Calculated properties

r2SCAN meta-GGA run on TbNi5Ge3 (Pnma) finished: states at the Fermi level = 0.46 per eV per atom